Task: estimate the HSE06 on r2SCAN+rVV10 geometries result for Gd substituting for Hf at a (011)-oriented head-to-tail 90° domain wall in ferroelectric orthorhombic Hf0.5Zr0.5O2 (Pca21) (a twin that exchanges b and c, by the operation (a,c,b), cations ordered in planes that alternate along a, charge -1, defect at (0, 0, 0) of the non-polar parent's cell, one defect per 75 Å² of wall, wall moving with oxygen staying in its cation tetrahedron) (remark: not checked against measurements; the periodic cell distorts the wall's potential step; the wall slides freely from some places; uncorrected for its images' field, which can attract the wall).
Answer: highest overall climb for the wall to pass the defect (easier direction) 0.233 eV and highest overall climb for the wall to pass the defect (harder direction) 0.301 eV

Q: What does RPBE//rev-vdW-DF2 give for the reaction Al(C2H5)(acac)* → Al(acac)* + C2H5* on Al-terminated NiAl(100) (acac: acetylacetonate) (remark: the barrier may be far too high, as the top wasn't joined to the reactant; no saddle, as the path falls straight to the products)?
A: The energy of the proposed path's top above the adsorbed reactant is 1.30 eV.

Task: estimate the HSE06 ΔSCF on r2SCAN+rVV10 geometries result for a C atom (in C9H24HfN3; bonded to 2 H, N and C; one of 3 alike) of reacted Hf(NEtMe)4 (split into C9H24HfN3 (on Al and N) and C3H8N (on Al)) on pristine AlN(10-10) (coverage 0.59 × 10¹⁴ cm⁻²) (remark: not checked against measurements; other products may be lower).
Answer: core-level C 1s binding-energy shift (relative to C bonded to 2 H, N and C in gaseous Hf(NEtMe)4) -0.04 eV

Q: What does r2SCAN on r2SCAN+rVV10 geometries give for intact adsorbed HCOOH on Cl-covered m-HfO2(-111) surface with 2.3 nm⁻² terminal and 6.9 nm⁻² bridging Cl (coverage 0.76 × 10¹⁴ cm⁻²)?
A: The shift of the vacuum level by the adsorbate (relative to the adsorbate-free surface) is -0.52 eV.

Task: estimate the HISS result for a regular Si-O bond near the interface of nitrided SiO2 on Si0.75Ge0.25(110) strained to Si (0.0 Å into the amorphous SiO2 from interface 1, total charge 0, reaction: among the atoms of Si-O + H2, a step that breaks H-H and forms Si-H and O-H) (remark: one path at one site in one model; a more direct path may be much lower; not checked against measurements).
Answer: energy of the transition state relative to the neutral site alone and H2 in the gas 2.39 eV

Q: What does PW6B95-D3(BJ)//ωB97X-D3(BJ) give for the metathesis reaction RuOF4 + Al(CH3)2Cl → RuOClF3 + Al(CH3)2F in the gas phase (remark: not checked against measurements)?
A: The reaction enthalpy at 298 K is -66.5 kJ/mol.

Task: estimate the transition-state theory on rev-vdW-DF2//r2SCAN+rVV10 result for the reaction SiH3CH3(g) → SiH2CH3* + H* (dissociative adsorption; SiH2CH3 goes to the Ge atom and H to the Si atom) at the two atoms of one dimer (bare Si and bare Ge) on clean Si0.5Ge0.5(001)-(2×1) with ain-plane = a_Si (ε = −2.0%) (surface cell area 2.36 nm²) (remark: r2SCAN+rVV10 missed its lab check on barriers; one random arrangement of the alloy).
Answer: log10 of the rate constant of crossing the barrier in s⁻¹ (from the adsorbed state, 800 °C) 10.6 and log10 of the rate constant of crossing the barrier in s⁻¹ (from the adsorbed state, 1000 °C) 11.0

Q: What does LAK on r2SCAN geometries give for C-doped GaAlAs2 (P-4m2, 1.56% of As sites substituted, 3.4×10²⁰ cm⁻³) (neutral dopants arranged periodically in an ordered alloy, fixed undoped r2SCAN cell, without spin-orbit interaction) (remark: not checked against measurements)?
A: The shift on doping of the lowest level into which the conduction band edge splits is -0.052 eV, the spectral weight of the lowest level into which the conduction band edge splits is 40 %, the shift on doping of the second-lowest level into which the conduction band edge splits is 0.026 eV, the spectral weight of the second-lowest level into which the conduction band edge splits is 50 %, the shift on doping of the third-lowest level into which the conduction band edge splits is 0.130 eV and the spectral weight of the third-lowest level into which the conduction band edge splits is 8 %.